Bi2GeRb4Sb2Sn3 (space group Cm, monoclinic) by optB88-vdW (remark: doubtful: it includes the strain energy of another functional's geometry) -> energy of mixing ΔE_mix (reference states: Rb2Sn2SbBi and Rb2Ge2SbBi, both in space group P3m1) 7.404 meV per atom